At the one-shot HSE06 on r²SCAN+rVV10 orbitals and geometries level, a free-standing wurtzite (P6_3mc) ZnO(11-20) slab with 10 cation layers (3 H2O adsorbed on each surface per 29 Å² cell) (remark: not checked against measurements) shows a 0 K formation energy E_form relative to wurtzite bulk (P63mc) and H2O(g) of -74.1 meV per cation. At the one-shot HSE06 on r²SCAN+rVV10 orbitals and geometries level, a free-standing (110) film of 10 cation layers cut from zinc blende (F-43m) AlN (2×2 slab with H2O adsorbed on both sides, 5 per 54 Å² on each, indexed to a 4.4 × 4.4 × 4.4 Å cell) (remark: not checked against measurements) shows a 0 K formation energy E_form relative to wurtzite bulk (P63mc) and H2O(g) of -180.9 meV per cation and an energy of the crystal that it was cut from relative to the bulk wurtzite (P63mc) phase of 51.4 meV per cation. At the LDA on r²SCAN+rVV10 geometries level, a free-standing wurtzite (P6_3mc) GaN(10-10) slab with 6 cation layers (2×1 slab, coverage of 1 H2O per 33 Å² on each face) (remark: not checked against measurements) shows a 0 K formation energy E_form relative to wurtzite bulk (P63mc) and H2O(g) of 113.0 meV per cation.